SevenNet-0+D3(BJ) (machine-learned potential) predicts that Hf4ZrS5Se5 [P3m1] has a shear modulus (Hill average) of 23.51 GPa, a Young's modulus (Hill average) of 59.35 GPa, an elastic constant C11 of 114.0 GPa, an elastic constant C12 of 34.68 GPa, an elastic constant C13 of 16.14 GPa and an elastic constant C33 of 49.53 GPa.